Calculated properties

Compound & Space group & Method & Result \\
\hline
SnPbRb₂Cl₆ & P2₁/c, monoclinic & r2SCAN+rVV10 & Vzz(Rb) -1.60 ×10²¹ V/m²; (Vxx − Vyy)/Vzz at the Rb site 0.16; Rb quadrupolar coupling magnitude 5.17 MHz; Rb NQR frequency ν_NQR (highest line) 2.60 MHz; Vzz(Pb) 2.02 ×10²¹ V/m²; (Vxx − Vyy)/Vzz at the Pb site 0.94 \\
Ce₂Na₂Br₇ & Imm2, orthorhombic & r2SCAN+U & Vzz(Na) 0.80 ×10²¹ V/m²; (Vxx − Vyy)/Vzz at the Na site 0.45; Na quadrupolar coupling magnitude 2.01 MHz; Na NQR frequency ν_NQR (highest line) 1.04 MHz \\
FeLa₂N₂ & I4/mmm, tetragonal & r2SCAN & Vzz(N) -0.56 ×10²¹ V/m²; (Vxx − Vyy)/Vzz at the N site 0.00; N quadrupolar coupling magnitude 0.274 MHz; N NQR frequency ν_NQR (highest line) 0.206 MHz \\
SrCaCoP₂O₈ & P-1, triclinic & r2SCAN+U & Vzz(Sr) -6.48 ×10²¹ V/m²; (Vxx − Vyy)/Vzz at the Sr site 0.76; Sr quadrupolar coupling magnitude 47.8 MHz; Sr NQR frequency ν_NQR (highest line) 7.57 MHz; Vzz(Ca) -2.39 ×10²¹ V/m²; (Vxx − Vyy)/Vzz at the Ca site 0.76 \\
ZnPt₂Sr₂ & Immm, orthorhombic & r2SCAN & Vzz(Sr) -6.03 ×10²¹ V/m²; (Vxx − Vyy)/Vzz at the Sr site 0.91; Sr quadrupolar coupling magnitude 44.5 MHz; Sr NQR frequency ν_NQR (highest line) 6.89 MHz; Vzz(Zn) 9.08 ×10²¹ V/m²; (Vxx − Vyy)/Vzz at the Zn site 0.70 \\
thallium tetrafluoroaluminate & P4/mmm, tetragonal & r2SCAN & Vzz(Tl) 3.86 ×10²¹ V/m²; (Vxx − Vyy)/Vzz at the Tl site 0.00; Vzz(Al) -2.29 ×10²¹ V/m²; (Vxx − Vyy)/Vzz at the Al site 0.00; Al quadrupolar coupling magnitude 8.10 MHz; Al NQR frequency ν_NQR (highest line) 2.43 MHz \\
C₁₁H₁₀ClNO₂S & P-1, triclinic & r2SCAN+rVV10 & Vzz(N) -7.31 ×10²¹ V/m²; (Vxx − Vyy)/Vzz at the N site 0.57; N quadrupolar coupling magnitude 3.61 MHz; N NQR frequency ν_NQR (highest line) 3.22 MHz; Vzz(S) -25.7 ×10²¹ V/m²; (Vxx − Vyy)/Vzz at the S site 0.82 \\
TiErGe & P4/nmm, tetragonal & r2SCAN & Vzz(Ti) -0.37 ×10²¹ V/m²; (Vxx − Vyy)/Vzz at the Ti site 0.00; Ti quadrupolar coupling magnitude 2.23 MHz; Ti NQR frequency ν_NQR (highest line) 0.478 MHz; Vzz(Ge) 1.34 ×10²¹ V/m²; (Vxx − Vyy)/Vzz at the Ge site 0.00 \\
Y₃La₄CaTe₈ & R-3m, rhombohedral & r2SCAN+rVV10 & Vzz(Ca) 0.00 ×10²¹ V/m²; Vzz(Y) -0.26 ×10²¹ V/m²; (Vxx − Vyy)/Vzz at the Y site 0.88 \\
Sn2I3Br & P-3m1 & r2SCAN+rVV10 & Vzz(I) 3.74 ×10²¹ V/m²; (Vxx − Vyy)/Vzz at the I site 0.41; I quadrupolar coupling magnitude 62.3 MHz; I NQR frequency ν_NQR (highest line) 18.1 MHz; Vzz(Br) -3.02 ×10²¹ V/m²; (Vxx − Vyy)/Vzz at the Br site 0.00 \\
Sn₂InRh & Cmcm, orthorhombic & r2SCAN & Vzz(Sn) 6.74 ×10²¹ V/m²; (Vxx − Vyy)/Vzz at the Sn site 0.20 \\
Sr2Cu3O2Se2 & I4/mmm & r2SCAN & Vzz(Sr) -0.55 ×10²¹ V/m²; (Vxx − Vyy)/Vzz at the Sr site 0.00; Sr quadrupolar coupling magnitude 4.02 MHz; Sr NQR frequency ν_NQR (highest line) 0.670 MHz; Vzz(O) 10.7 ×10²¹ V/m²; (Vxx − Vyy)/Vzz at the O site 0.36 \\
PdPtZn2 & P4/mmm & r2SCAN & Vzz(Pd) 6.86 ×10²¹ V/m²; (Vxx − Vyy)/Vzz at the Pd site 0.00; Pd quadrupolar coupling magnitude 110 MHz; Pd NQR frequency ν_NQR (highest line) 32.9 MHz; Vzz(Zn) 2.45 ×10²¹ V/m²; (Vxx − Vyy)/Vzz at the Zn site 0.78 \\
ZrMgBa₂Se₅ & Cmc2₁, orthorhombic & r2SCAN+rVV10 & Vzz(Mg) 2.11 ×10²¹ V/m²; (Vxx − Vyy)/Vzz at the Mg site 0.47; Mg quadrupolar coupling magnitude 10.2 MHz; Mg NQR frequency ν_NQR (highest line) 2.93 MHz; Vzz(Zr) -7.39 ×10²¹ V/m²; (Vxx − Vyy)/Vzz at the Zr site 0.40 \\
Ga₁₂MgSc₃ & P4/mmm, tetragonal & r2SCAN & Vzz(Mg) 0.33 ×10²¹ V/m²; (Vxx − Vyy)/Vzz at the Mg site 0.00; Mg quadrupolar coupling magnitude 1.58 MHz; Mg NQR frequency ν_NQR (highest line) 0.474 MHz \\
V4Ir5Ga & P4/mmm & r2SCAN & Vzz(Ga) -2.87 ×10²¹ V/m²; (Vxx − Vyy)/Vzz at the Ga site 0.00; Ga quadrupolar coupling magnitude 11.9 MHz; Ga NQR frequency ν_NQR (highest line) 5.93 MHz \\
HgK₂I₃Br & Ama2, orthorhombic & r2SCAN+rVV10 & Vzz(Br) 22.0 ×10²¹ V/m²; (Vxx − Vyy)/Vzz at the Br site 0.04; Br quadrupolar coupling magnitude 164 MHz; Br NQR frequency ν_NQR (highest line) 82.2 MHz \\
In₅Y₄Sr & P4/mmm, tetragonal & r2SCAN & Vzz(Sr) -2.28 ×10²¹ V/m²; (Vxx − Vyy)/Vzz at the Sr site 0.00; Sr quadrupolar coupling magnitude 16.8 MHz; Sr NQR frequency ν_NQR (highest line) 2.80 MHz \\
Ag₂GeTeS₂ & Imm2, orthorhombic & r2SCAN+rVV10 & Vzz(Te) -51.9 ×10²¹ V/m²; (Vxx − Vyy)/Vzz at the Te site 0.46; Vzz(S) 13.5 ×10²¹ V/m²; (Vxx − Vyy)/Vzz at the S site 0.04; S quadrupolar coupling magnitude 22.6 MHz; S NQR frequency ν_NQR (highest line) 11.3 MHz \\
ZnGeSe2 & P3m1 & r2SCAN+rVV10 & Vzz(Zn) 1.96 ×10²¹ V/m²; (Vxx − Vyy)/Vzz at the Zn site 0.00; Zn quadrupolar coupling magnitude 5.77 MHz; Zn NQR frequency ν_NQR (highest line) 1.73 MHz; Vzz(Ge) -2.64 ×10²¹ V/m²; (Vxx − Vyy)/Vzz at the Ge site 0.00 \\
Ag₂BaSiTe₃Se & Cm, monoclinic & r2SCAN+rVV10 & Vzz(Ag) 9.54 ×10²¹ V/m²; (Vxx − Vyy)/Vzz at the Ag site 0.15; Vzz(Ba) 1.82 ×10²¹ V/m²; (Vxx − Vyy)/Vzz at the Ba site 0.69; Ba quadrupolar coupling magnitude 10.4 MHz; Ba NQR frequency ν_NQR (highest line) 5.58 MHz \\
HfScAs₂ & R-3m, rhombohedral & r2SCAN & Vzz(Sc) 0.38 ×10²¹ V/m²; (Vxx − Vyy)/Vzz at the Sc site 0.00; Sc quadrupolar coupling magnitude 2.04 MHz; Sc NQR frequency ν_NQR (highest line) 0.438 MHz; Vzz(Hf) -2.86 ×10²¹ V/m²; (Vxx − Vyy)/Vzz at the Hf site 0.00 \\
YZnInS3 & Cmcm & r2SCAN & Vzz(In) 1.28 ×10²¹ V/m²; (Vxx − Vyy)/Vzz at the In site 0.10; In quadrupolar coupling magnitude 24.0 MHz; In NQR frequency ν_NQR (highest line) 3.99 MHz \\
NiCr₃N & P2₁/m, monoclinic & r2SCAN & Vzz(Ni) 2.21 ×10²¹ V/m²; (Vxx − Vyy)/Vzz at the Ni site 0.55; Ni quadrupolar coupling magnitude 8.67 MHz; Ni NQR frequency ν_NQR (highest line) 4.55 MHz; Vzz(N) -0.65 ×10²¹ V/m²; (Vxx − Vyy)/Vzz at the N site 0.93 \\